Calculated properties

Sr10Si10O (space group C2/m), Ca atom occupying a Sr lattice site (Ca(Sr)) (14-fold site), 1 in 20 by hybrid DFT (HSE06) -> substitution energy -0.47 eV